Simulation summary

When In2Ga3AlSb6 [Pmm2, orthorhombic] ((100) biaxial strain, ε = -1.2%) is calculated with DFT-PBEsol, the average in-plane normal stress (+ tensile, − compressive) is -1.080 GPa.
When CdSiSeTe2 [R3m] (-3.6% biaxial strain in the (0001) plane, other dimensions held) is calculated with rVV10, the average in-plane normal stress (+ tensile, − compressive) is -4.396 GPa.
When YCuOS [Pmm2, orthorhombic] ((001) biaxial strain, ε = +1.6%) is calculated with DFT-PBEsol (remark: doubtful), the average in-plane normal stress (+ tensile, − compressive) is 3.001 GPa.
We ran DFT-PBEsol on Ge3Si3N8 [P-6] (-1% biaxial strain in the (0001) plane) and found that its average in-plane normal stress (+ tensile, − compressive) is -4.744 GPa.
When RuCo3GeSi3 [R3, rhombohedral] ((0001) biaxial strain, ε = +1.5%) is calculated with DFT-PBEsol (remark: doubtful), the average in-plane normal stress (+ tensile, − compressive) is 5.217 GPa.
When calcite-type gallium borate [R-3c, rhombohedral] ((0001) biaxial strain, ε = +2.4%) is calculated with DFT-r2SCAN, the average in-plane normal stress (+ tensile, − compressive) is 11.96 GPa.
When KLaSn2O6 [P4/mmm, tetragonal] ((001) biaxial strain, ε = +3%) is calculated with DFT-r2SCAN, the average in-plane normal stress (+ tensile, − compressive) is 8.774 GPa.
When Cu3CoNi2P3 [Amm2, orthorhombic] ((010) biaxial strain, ε = -0.5%) is calculated with DFT-PBE (remark: doubtful), the average in-plane normal stress (+ tensile, − compressive) is -1.009 GPa.
We ran DFT-r2SCAN on CuSn4 [Ccce, orthorhombic] ((010) biaxial strain, ε = +3%) and found that its average in-plane normal stress (+ tensile, − compressive) is 1.857 GPa.
When NaNbO3 (sodium niobate) [Pna21, orthorhombic] ((001) biaxial strain, ε = +1.5%) is calculated with DFT (LDA) (remark: doubtful), the average in-plane normal stress (+ tensile, − compressive) is 3.051 GPa.
When W3MoO12 [R-3] (+2% biaxial strain in the (11-20) plane) is calculated with DFT-PBE, the average in-plane normal stress (+ tensile, − compressive) is 7.648 GPa.
We ran rev-vdW-DF2 on SnZnS2 [R3m, rhombohedral] ((0001) biaxial strain, ε = -2.4%) (remark: doubtful) and found that its average in-plane normal stress (+ tensile, − compressive) is -2.787 GPa.